Ca4 N8 Pu1 Th3 (#166) by DFT (r2SCAN) -> electron effective mass in the ab plane 7.6 m₀, electron effective mass along c 29 m₀
AgAl2 (P4/nmm) by DFT (r2SCAN) -> Ag 4d projected DOS at the Fermi level (states/eV per Ag atom) 0.040, Al 3p projected DOS at the Fermi level (states/eV per Al atom) 0.24